compound	symmetry	theory	net moment with spins free to turn [μB per formula unit]
B20-type MnGe	-	r2SCAN, by a search for non-collinear orders	0.00
Pb₄Ru₄O₁₃	F-43m	r2SCAN, by a search for non-collinear orders	0.00